Calculations on a lattice Hf atom given an initial recoil energy in HfO2 (monoclinic P2_1/c baddeleyite structure with a < b < c and β = 99°, CN = 7 (O), 192-atom cell, 0 K, knock-on direction [0.39 -0.19 -1], 57° off aiming at a bonded neighbour, line of flight 1.2 Å from the O atom 3.5 Å in front) with r2SCAN molecular dynamics (remark: this method missed its lab check in oxides; may be off, as a trajectory didn't conserve energy well; from the kinematics of one head-on collision with a free atom) yield a threshold H ion energy for any lasting displacement damage of 1840 eV, a threshold He ion energy for any lasting displacement damage of 478 eV, a threshold B ion energy for any lasting displacement damage of 190 eV, a threshold F ion energy for any lasting displacement damage of 118 eV, a threshold Ar ion energy for any lasting displacement damage of 68.6 eV and a threshold As ion energy for any lasting displacement damage of 49.2 eV.
With r2SCAN molecular dynamics, we obtain for a lattice N atom given an initial recoil energy in BN (h-BN structure, bonded to 3 B, 192-atom cell, 0 K, r2SCAN+rVV10 lattice parameters, PKA direction [0 -1 1 0.32] in four-index notation, 63° off-bond, 1.2 Å impact parameter on the B atom 2.6 Å ahead) (remark: not checked against measurements; from the kinematics of one head-on collision with a free atom) a threshold H ion energy for any lasting displacement damage of 94.6 eV, a threshold He ion energy for any lasting displacement damage of 34.3 eV, a threshold B ion energy for any lasting displacement damage of 24.1 eV, a threshold F ion energy for any lasting displacement damage of 24.3 eV, a threshold Ar ion energy for any lasting displacement damage of 30.8 eV and a threshold As ion energy for any lasting displacement damage of 44.6 eV.
With r2SCAN molecular dynamics, we obtain for a lattice Te atom given an initial recoil energy in Sb2Te3 (tetradymite-type (R-3m), 3-fold Sb coordination of the PKA, 140 atoms, 0 K, r2SCAN+rVV10 lattice constants, PKA direction [0.09 0.91 -1 0.08] in four-index hexagonal notation, 16° from the nearest PKA→neighbour bond vector, passing 0.8 Å from the Sb atom 2.9 Å along its path) (remark: not checked against measurements; from the kinematics of one head-on collision with a free atom) a threshold H ion energy for any lasting displacement damage of 527 eV, a threshold He ion energy for any lasting displacement damage of 139 eV, a threshold B ion energy for any lasting displacement damage of 56.9 eV, a threshold F ion energy for any lasting displacement damage of 36.3 eV, a threshold Ar ion energy for any lasting displacement damage of 22.6 eV and a threshold As ion energy for any lasting displacement damage of 17.6 eV.
With r2SCAN molecular dynamics, we obtain for a lattice In atom given an initial recoil energy in InP (#216) (coordination 4 P, 144-atom box, 0 K, recoil angle ≈3° to [-1-1-1] and 68° to a PKA-to-neighbor bond vector, impact parameter b = 2.2 Å for P 4.4 Å ahead) (remark: not checked against measurements; may be off, as a trajectory didn't conserve energy well; from the kinematics of one head-on collision with a free atom) a threshold H ion energy for any lasting displacement damage of 301 eV, a threshold He ion energy for any lasting displacement damage of 79.9 eV, a threshold B ion energy for any lasting displacement damage of 33.1 eV, a threshold F ion energy for any lasting displacement damage of 21.3 eV, a threshold Ar ion energy for any lasting displacement damage of 13.6 eV and a threshold As ion energy for any lasting displacement damage of 10.9 eV.